Calculated properties

r2SCAN predicts that Na2(OH)Cl in P21/m has an electron effective mass at 11° from c* of 0.43 m0, an electron m* at 11° relative to the a axis of 0.46 m0 and an electron effective mass along the b axis of 0.47 m0.